Calculated properties

## Mg2C2O3Se3 [C2, monoclinic], O-site N (3-fold site), substituted fraction x = 1/9
DFT-LDA results
computed widest gap near the Fermi level: 1.432 eV
computed gap between filled and empty levels: 0.000 eV